When VPt2S4Te2 (space group C2/m, no. 12) is calculated with rVV10, the shear modulus (Hill average) is 19.03 GPa, the Young's modulus (Hill average) is 49.84 GPa, the largest spin moment on one atom is 1.317 μB and the Poisson's ratio (Hill average) is 0.309. When Ba7CaPb16 (space group Pm) is calculated with PET-MAD-S 1.6 (machine-learned potential), the shear modulus (Hill average) is 11.89 GPa, the Young's modulus (Hill average) is 30.31 GPa, the highest zone-centre vibration of the computed cell is 131.3 cm⁻¹, the energy of mixing from BaPb2 and CaPb2 in the Pnma structure is 4.369 meV/atom, the Poisson's ratio (Hill average) is 0.275 and the longitudinal speed of sound in a polycrystal is 2.189 km/s. When Ag2SnTe3 (space group Cmc21) is calculated with GGA-PBEsol, the shear modulus (Hill average) is 12.76 GPa, the Young's modulus (Hill average) is 34.94 GPa, the Poisson's ratio (Hill average) is 0.369, the longitudinal speed of sound in a polycrystal is 3.169 km/s, the transverse speed of sound in a polycrystal is 1.444 km/s and the elastic Debye temperature is 151.9 K. We ran EAM (force field) on Ti4Mo3 (space group Cm, no. 8) and found that its shear modulus (Hill average) is 69.53 GPa, its Young's modulus (Hill average) is 181.7 GPa, its Poisson's ratio (Hill average) is 0.306, its longitudinal speed of sound in a polycrystal is 6.037 km/s, its transverse speed of sound in a polycrystal is 3.190 km/s and its elastic Debye temperature is 415.9 K. When Mg2CdHgTe4 (space group I-4, no. 82) is calculated with GGA-PBEsol, the shear modulus (Hill average) is 12.58 GPa, the Young's modulus (Hill average) is 34.06 GPa, the elastic constant C11 is 48.47 GPa, the elastic constant C12 is 33.47 GPa, the elastic constant C13 is 33.75 GPa and the elastic constant C33 is 49.59 GPa. We ran SevenNet-l3i5 (machine-learned potential) on YPt2Ga (space group P6_3/mmc, no. 194) and found that its shear modulus (Hill average) is 29.00 GPa, its Young's modulus (Hill average) is 80.57 GPa, its elastic constant C11 is 164.2 GPa, its elastic constant C12 is 127.1 GPa, its elastic constant C13 is 89.38 GPa and its elastic constant C33 is 157.5 GPa. We ran MACE-MPA-0 (machine-learned potential) on IrRh2In4 (space group R-3m, no. 166) and found that its shear modulus (Hill average) is 49.86 GPa, its Young's modulus (Hill average) is 130.5 GPa, its elastic constant C11 is 190.9 GPa, its elastic constant C12 is 88.08 GPa, its elastic constant C13 is 68.52 GPa and its elastic constant C33 is 193.8 GPa. We ran MACE-MPA-0 (machine-learned potential) on strontium metaniobate (space group P-31m, no. 162) and found that its shear modulus (Hill average) is 38.37 GPa, its Young's modulus (Hill average) is 101.5 GPa, its elastic constant C11 is 205.4 GPa, its elastic constant C12 is 108.0 GPa, its elastic constant C13 is 51.44 GPa and its elastic constant C33 is 103.0 GPa. When Mg4ZrZn5 (space group P4/mmm, no. 123) is calculated with PET-OMat-S (machine-learned potential), the shear modulus (Hill average) is 21.10 GPa, the Young's modulus (Hill average) is 56.41 GPa, the elastic constant C11 is 66.96 GPa, the elastic constant C12 is 52.95 GPa, the elastic constant C13 is 53.70 GPa and the elastic constant C33 is 64.32 GPa. When Sc6IrAs2 (space group P-62m, no. 189) is calculated with PET-MAD-S 1.6 (machine-learned potential), the shear modulus (Hill average) is 40.76 GPa, the Young's modulus (Hill average) is 105.0 GPa, the elastic constant C11 is 141.8 GPa, the elastic constant C12 is 73.94 GPa, the elastic constant C13 is 58.28 GPa and the elastic constant C33 is 99.04 GPa. When scheelite-type yttrium vanadate is calculated with r2SCAN meta-GGA, the shear modulus (Hill average) is 64.05 GPa, the Young's modulus (Hill average) is 168.9 GPa, the elastic constant C11 is 257.1 GPa, the elastic constant C12 is 127.8 GPa, the elastic constant C13 is 103.3 GPa and the elastic constant C33 is 224.0 GPa. In experiments on YVO4 (I41/amd), the Young's modulus is 133 GPa. When BaAu4As2 (space group C2/m, no. 12) is calculated with MACE-MPA-0 (machine-learned potential), the shear modulus (Hill average) is 7.83 GPa, the Young's modulus (Hill average) is 22.14 GPa, the Poisson's ratio (Hill average) is 0.413, the longitudinal speed of sound in a polycrystal is 2.306 km/s, the transverse speed of sound in a polycrystal is 0.887 km/s and the elastic Debye temperature is 101.6 K. We ran rVV10 on In6TeS2Se3 (space group Cm, no. 8) and found that its shear modulus (Hill average) is 12.60 GPa, its Young's modulus (Hill average) is 32.72 GPa and its Poisson's ratio (Hill average) is 0.299. We ran PET-OMAD-S (machine-learned potential) on Mg7In (space group P-6m2, no. 187) and found that its shear modulus (Hill average) is 17.63 GPa, its Young's modulus (Hill average) is 45.66 GPa, its elastic constant C11 is 62.39 GPa, its elastic constant C12 is 26.51 GPa, its elastic constant C13 is 23.44 GPa and its elastic constant C33 is 63.00 GPa. We ran PET-OMat-S (machine-learned potential) on Nb2WMo (space group P4/mmm, no. 123) and found that its shear modulus (Hill average) is 56.46 GPa, its Young's modulus (Hill average) is 156.0 GPa, its elastic constant C11 is 336.6 GPa, its elastic constant C12 is 160.6 GPa, its elastic constant C13 is 160.9 GPa and its elastic constant C33 is 338.4 GPa. When Y4NiPd3As4 (space group Pm) is calculated with SevenNet-l3i5 (machine-learned potential), the shear modulus (Hill average) is 38.45 GPa, the Young's modulus (Hill average) is 102.9 GPa, the highest zone-centre vibration of the computed cell is 191.3 cm⁻¹, the Poisson's ratio (Hill average) is 0.338, the longitudinal speed of sound in a polycrystal is 4.586 km/s and the transverse speed of sound in a polycrystal is 2.266 km/s.